| Compound | Space group | Theory | Result |
|---|---|---|---|
| OZn₂Zr₃ | P4₁32 | r2SCAN | Zr magnetic moment 0.08 Bohr magnetons |
| C₂CaCrFe | I4̄m2 | r2SCAN | real permittivity ε′ at 633 nm 2.3; imaginary part of the dielectric function at 633 nm 10 |
| AlAu₃Ba₂Sn₄ | P4̄m2 | r2SCAN | shortest Au–Sn bond length 2.75 Å; shortest Al–Sn bond length 2.82 Å; shortest Ba–Sn bond length 3.62 Å |
| InNbS₂ | P6₃/mmc | r2SCAN | shortest Nb–S bond length 2.47 Å; shortest In–S bond length 2.81 Å |
| Pd₁₅Sn₄Zr | P4/mmm | r2SCAN | absorptive part ε_2 of the interband dielectric function averaged from 800 to 2500 nm 45 |
| Mg₄ScZr | Pmmm | r2SCAN | small-sphere absorption in water over the 400–700 nm range 30 μm²/μm³; small-sphere absorption in water over the 700–1350 nm range 4.5 μm²/μm³ |
| Fe₂Ir₆Rh | P1̄ | r2SCAN | worst-axis resistivity scaling figure of merit ρ_0 × λ 16.6 ×10⁻¹⁶ Ω m² |
| AlIn₂Pd₃Zr₃ | Amm2 | r2SCAN | interband ε_2 at 0.5 eV 22; interband ε_2 at 0.75 eV 34; interband ε_2 at 1 eV 30; interband ε_2 at 1.25 eV 28; interband ε_2 at 1.5 eV 30; interband ε_2 at 2 eV 29 |